Simulation summary

| compound | space group | system | functional | strain perpendicular to the (0001) plane [%] |
|---|---|---|---|---|
| Hf3Ti3CoSeS | P-6, hexagonal | -1.6% biaxial strain in the (0001) plane | r²SCAN | 1.498 |
| Ge5Te6 | R-3m, rhombohedral | +1% biaxial strain in the (0001) plane | r2SCAN+rVV10 | -1.249 |
| CaSnC2O6 | R-3, rhombohedral | +1.5% biaxial strain in the (0001) plane | HSE | -2.219 |
| Zn3Al2S5Se | R3, rhombohedral | +2% biaxial strain in the (0001) plane | HSE | -1.051 |
| V2WN3 | P3, trigonal | +2% biaxial strain in the (0001) plane | r²SCAN | -0.972 |
| Zr3Ti3GaBi2 | P-62m, hexagonal | +0.8% biaxial strain in the (0001) plane | r²SCAN | -0.626 |
| Li3In2 | R-3m | -1% biaxial strain in the (0001) plane | r²SCAN | 0.156 |
| MoCo3Si4 | R3, rhombohedral | -0.5% biaxial strain in the (0001) plane | r²SCAN | 0.414 |